DFT results

## NOBF₄ [P2₁2₁2₁], element: N
BSE on r2SCAN results
Bethe-Salpeter exciton binding energy Eb of the first N 1s absorption peak: 9.1 eV
X-ray linear dichroism (XLD) at the nitrogen K edge: 23.54 Mb